DFT results

single Sr atom on freestanding pristine monolayer 1T-HfSe₂, at the transition state for crossing the sheet / r²SCAN+rVV10 / absolute out-of-plane displacement from the sheet mid-plane 0.28 Å / Bader effective charge of Sr, positive for electron loss 1.36 e / distance of closest approach between Sr and Se atoms 2.87 Å / distance of closest approach between Sr and Hf atoms 2.93 Å / deformation energy of the sheet 4.94 eV
CaNi2Si2 [I4/mmm] / LAK (remark: not checked against measurements) / ρλ along the a axis at constant λ 8.74 ×10⁻¹⁶ Ω m² / ρ₀λ product along c (constant mean free path approximation) 11.5 ×10⁻¹⁶ Ω m² / directionally averaged resistivity–mean free path product, constant-λ approximation 9.49 ×10⁻¹⁶ Ω m²
alpha-ThSi2-type LaSi2 [I41/amd], (100) top surface, current in that plane and perpendicular to [010], single crystal with fully diffuse surfaces / r²SCAN + a Boltzmann size-effect model (remark: not checked against measurements; its bulk resistivity comes from a calculation that missed its lab check) / resistivity at 295 K for a film thickness of 5 nm 42.1 micro-ohm cm / resistivity at 295 K for a film thickness of 10 nm 32.7 micro-ohm cm / resistivity at 295 K for a film thickness of 20 nm 28.1 micro-ohm cm
gas-phase reaction GaMe3(PMe3) → GaMe3 + PMe3 / PBE0-D3(BJ) / Ga-P internuclear distance to the outgoing ligand in the undissociated reactant 2.486 Å / total Wiberg-Mayer bond order to the leaving ligand 0.59 / relaxed force constant of the dissociating bond 63 N/m / Σq_Bader over the atoms of the leaving ligand, reactant state 0.18 e / electronic dissociation energy to frozen fragments 111 kJ/mol
low-density non-crystalline InGaZnO₄ (mass density 4.75 g/cm³), In atom (bonded to 5 O; 3.95 Å from the defect) at an O vacancy holding two H (charge 0; as two H on metals; the missing O was bonded to 1 In and 3 Zn; nearest metals Zn at 1.9 Å, In at 2.0 Å, Zn at 2.1 Å, Zn at 2.9 Å and Zn at 3.1 Å) / r2SCAN (remark: such values missed their lab check, which had only other elements; a learned potential made the glass) / ¹¹⁵In quadrupolar coupling constant C_Q -140 MHz / electric-field-gradient (EFG) asymmetry η 0.35
a-InGaZnO (In:Ga:Zn = 1:1:2), Zn atom (bonded to 4 O; 3.75 Å from the defect) at interstitial H (charge -1; as a hydroxyl; nearest metals Zn at 2.5 Å, Zn at 2.6 Å, Ga at 2.9 Å, In at 3.4 Å and Ga at 3.5 Å) / r2SCAN (remark: not checked against measurements; a learned potential made the glass; metals trap two of the electrons, and in HSE06 such forms are almost never as stable as charge +1; without the cell's charged background, about 0.2 eV higher per unit of positive charge; with the core hole its sign may differ) / initial-state Zn 1s core-level binding energy shift relative to the Zn average in the defect-free film -0.16 eV / Zn 1s binding energy shift without final-state effects, relative to the same atom in the absence of the defect -0.04 eV
[WO(HO₂)(O₂)₂(H₂O)]− in water, pentagonal bipyramidal, singlet, ligand bound by 5 O, protonated at O; ligand, in any protonation state: peroxide / B3LYP-D4/C-PCM with 12 explicit outer waters / avg. d(W–O_ligand) 1.978 Å / d_avg(W=O) 1.718 Å / mean bond length ⟨W–O_w⟩ 2.406 Å / no. of H-bonds donated to outer H₂O 3 / H-bond count with outer waters (solute as acceptor) 7
Ti-doped antipolar orthorhombic Pbca HfO₂ with 18.8% of the cation sites occupied by Ti, zero external stress, random alloy modelled by one Hf₂₆Ti₆O₆₄ SQS / r²SCAN+rVV10 / volume/cation 31.92 Å3
the gas-phase reaction AlH2(Me-amd) → AlH + HMe-amd, HMe-amd: N,N'-dimethylacetamidine, Me-amd: N,N'-dimethylacetamidinate / RPBE//PBE0-D3(BJ) (remark: not checked against measurements) / reaction enthalpy at 298 K 274.6 kJ/mol
bare Mo(110), reaction [C4H9S]* + GaMe3 → Me* + [C4H9S]GaMe2 (GaMe3 = trimethylgallium) at a full inhibitor layer of butanethiol (bound by BuSH → C4H9S* + ½ H2; 5.9 per nm²), 1.54 nm² cell, gas at 10 Pa / transition-state theory on r²SCAN+rVV10 (remark: not checked against measurements; a higher saddle may lie on the way; from a constrained structure, not a true saddle; with estimated vibrations) / log10(A / s⁻¹) for the reaction from the adsorbed state at 250 °C 10.9 / log10 of the forward rate constant from the adsorbed state (s⁻¹) at 250 °C -13.2
rocksalt-ZrN(001)/fcc-Cu(111) interface, bottom layer first, 8 lower to 15 upper surface cells, strain at most 1.3%, close-packed rows parallel / PBEsol (remark: the same calculation in r2SCAN missed its lab check; an idealized interface) / W_ad (Cu on ZrN) 1.58 J m⁻²
an isolated pair of neutral In and Hf atoms, lowest electronic state found, classical scattering by the repulsive part of the potential, by centre-of-mass energy / scalar-relativistic LDA (remark: not checked against measurements) / momentum-transfer cross section at 100 eV 5.38 Å² / momentum-transfer cross section at 300 eV 3.45 Å² / momentum-transfer cross section at 1000 eV 2.00 Å² / momentum-transfer cross section at 3000 eV 1.13 Å²
amorphous TiSi2O6, reaction Ti-O + H2O → Ti-OH + H-O of one molecule with one Ti-O bond, at one 1.75 Å bond picked for a low transition state, with the attacked Ti bonded to 4 O, and the leaving O to 2 Ti at an angle of 99° to the bond / PBE0-D3(BJ) on r²SCAN+rVV10 geometries (remark: barely checked against measurements; a learned potential made the glass; other bonds change too; probably about 0.2 eV too low, to judge by coupled cluster on molecules; the search is unsure in glasses with a metal; the attacked bond doesn't fully break; counted from a lower form of the glass) / barrier height ΔE‡ relative to the infinitely separated molecule and glass -0.20 eV
a 5-layer stack of WSe2 in AbA CaC AbA CaC AcA stacking, sites lettered from the bottom, anions in capitals / optB86b-vdW (remark: not checked against measurements) / average electrostatic potential at the atoms of layer 2 relative to those of layer 1 (layers numbered from the bottom) 57.2 mV / average electrostatic potential at the atoms of layer 3 relative to those of layer 2 (layers numbered from the bottom) -47.6 mV / average electrostatic potential at the atoms of layer 4 relative to those of layer 3 (layers numbered from the bottom) 48.1 mV / average electrostatic potential at the atoms of layer 5 relative to those of layer 4 (layers numbered from the bottom) -8.2 mV
HfO₂ (hafnia) [P2₁/c], baddeleyite cell with a < b < c and monoclinic angle 100°, compressed in the [001] direction, free to deform laterally and in shear / r2SCAN (remark: on a k-mesh that may miss the band edges; past the first instability in r2SCAN) / calculated E_g under 20% compression 1.52 eV / calculated E_g under 22% compression 0.74 eV / calculated E_g under 24% compression 0.00 eV / calculated E_g under 25% compression 0.00 eV / calculated E_g under 25.5% compression 0.00 eV
nitrogen dangling bond backed by one aluminum and two gallium atoms in the vicinity of the Al₂O₃/Al₀.₂₅Ga₀.₇₅N(0001) interface, depth 1.3 Å in the Al₀.₂₅Ga₀.₇₅N, N-polar (0001̄) face against Al₂O₃, interface 2 / HSE06 (remark: one site in one model; shallow levels aren't counted) / thermodynamically stable charge state for E_F at the Al₀.₂₅Ga₀.₇₅N valence band maximum 0.00 e / favored charge state under n-type-limit conditions, E_F = E_C of Al₀.₂₅Ga₀.₇₅N -1 e
the gas-phase reaction CHCCHO → CHCCO + H / r²SCAN+rVV10//PBE0-D3(BJ) / reaction enthalpy at 298 K 330.4 kJ/mol
InGaZnO4 (R3m) with Sb on 11.1% of the Zn sites (1.4×10²¹ cm⁻³), crystal with Ga and Zn in separate layers, periodic array of neutral dopants, at the undoped r2SCAN lattice, no spin-orbit coupling / HSE06 on r²SCAN geometries (remark: not checked against measurements; one dopant per cell can't show mixed charge states) / number of free electrons per dopant atom 1
gas-phase reaction Y(iBu)3 → YH(iBu)2 + Me2C=CH2 / ωB97M(2)//PBE0-D3(BJ) (remark: not checked against measurements) / reaction enthalpy at 298 K 100.1 kJ/mol
Pca2₁ HfO₂ with an uncompensated oxygen-vacancy concentration of 4.69% of the O sublattice, unstressed, Hf₃₂O₆₁ simulation cell, uniform polarization switching through a tetragonal intermediate structure / HSE06 on r²SCAN+rVV10 geometries / calculated band-gap energy (at the transition state) 2.0 eV
bare Rh(111) surface, reaction MoF6 → MoF5* + F* (dissociative adsorption), 0.99 nm² simulation cell / rev-vdW-DF2//r²SCAN+rVV10 (remark: not checked against measurements; its electronic state is in doubt; r2SCAN+rVV10's magnetism here may be an artefact) / energy of adsorption before reaction, with negative values for bound states -0.88 eV / reaction energy from separated reactants to product -0.50 eV / reaction energy ΔE, separated reactants → product, at the most favorable site found -0.57 eV
a regular Al-O bond near the interface of amorphous Al2O3 on amorphous InGaZnO4, 0.3 Å into the amorphous InGaZnO4 from interface 1, total charge 0, reaction: among the atoms of Al-O + H2, a step that breaks In-O, Zn-O, Zn-O and H-H and forms Zn-O, Zn-H, Zn-O and O-H / r²SCAN + harmonic transition-state theory (remark: one path at one site in one model; a more direct path may be much lower; only H's modes are counted; no tunnelling; not checked against measurements) / ratio of forward rate constants for H and D, k_f(H)/k_f(D), at 125 °C 2.3 / ratio of forward rate constants for H and D, k_f(H)/k_f(D), at 400 °C 2.1 / hydrogen/deuterium rate ratio of the back reaction at 125 °C 3.0 / hydrogen/deuterium rate ratio of the back reaction at 400 °C 2.1
SiO2 on Si3N4, N atom (bonded to 4 Si at 1.74 to 2.02 Å; 2.4 Å from the defect's centre; 6.1 Å into the amorphous Si3N4 from the interface) at an N vacancy (charge -3; 4.6 Å into the amorphous Si3N4 from the interface) in a stack / HSE06 ΔSCF (remark: atoms' shifts narrowly missed their lab check; one small model of the interface; atoms move off their sites) / N 1s XPS peak shift toward higher binding energy from the average position inside the amorphous Si₃N₄ before the defect is introduced -1.88 eV
gas-phase dissociation SiH(NHtBu)⁺ → SiH⁺ + NHtBu / ωB97M-V//ωB97X-D3(BJ) (remark: not checked against measurements) / dissociation energy (T = 0 K) 4.14 eV